DFT results

amorphous mixed oxide of indium, gallium and zinc in the atomic proportions 10:1:1, In atom (bonded to 5 O; to 6 O without the defect; 2.71 Å from the defect) at an O vacancy (charge +2; the missing O was bonded to 4 In; nearest metals In at 2.1 Å, In at 2.3 Å, In at 2.7 Å, In at 2.9 Å and In at 3.2 Å); DFT-r2SCAN (remark: not checked against measurements; a learned potential made the glass; without the cell's charged background, about 0.2 eV higher per unit of positive charge; with the core hole its sign may differ); initial-state In 1s binding energy relative to the average for indium in the defect-free film: 0.04 eV; initial-state contribution to the In 1s binding energy shift, referenced to the same atom with no defect present: 0.09 eV
PH3 adsorbed on bare Ir(111), coverage 0.98 per nm², intact; r2SCAN+rVV10 (remark: at best metastable, as a reacted form is lower in r2SCAN+rVV10); surface distortion energy: 0.15 eV; adsorbate distortion energy: 0.08 eV; interaction term of the adsorption energy, with adsorbate and surface in their deformed geometries: -2.33 eV; nonlocal dispersion contribution to the adsorption energy: -0.26 eV; ΔE_ZPE on adsorption: 0.11 eV; highest-frequency harmonic mode of the adsorbate: 2427 cm-1